First-principles data

PET-OMat-S (machine-learned potential) predicts that NbWAl6 in Cmmm has a mean atomic volume of 15.6 Å³/atom.